Computed values

Ti₃SiB in Cmcm, orthorhombic by DFT (PBEsol) => softest optical mode frequency at q = 0 (negative if unstable) 151.3 cm⁻¹
PdIrMnTi in P4₂/mmc, tetragonal by DFT (PBEsol) => softest optical mode frequency at q = 0 (negative if unstable) 97.63 cm⁻¹
Cr2FePt9 in P4/mmm by PET-OMat-S (machine-learned potential) => softest optical mode frequency at q = 0 (negative if unstable) 58.40 cm⁻¹
Al₂Mo₅W in P4̄m2, tetragonal by EAM (force field) => softest optical mode frequency at q = 0 (negative if unstable) 142.0 cm⁻¹
Cd4Zn4Se7Te in Pmm2 by PET-OMat-S (machine-learned potential) => softest optical mode frequency at q = 0 (negative if unstable) 37.91 cm⁻¹
Na₆H₄ClF in C2/m, monoclinic by r2SCAN+D3(BJ) => softest optical mode frequency at q = 0 (negative if unstable) 92.17 cm⁻¹, ⟨ε∞⟩ 2.606, direction-averaged n(0) 1.614
TaCu5 in C2/m by MACE-MPA-0 (machine-learned potential) => softest optical mode frequency at q = 0 (negative if unstable) 68.09 cm⁻¹
Zr3MnPd4 in P4/mmm by MACE-MPA-0 (machine-learned potential) => softest optical mode frequency at q = 0 (negative if unstable) 54.55 cm⁻¹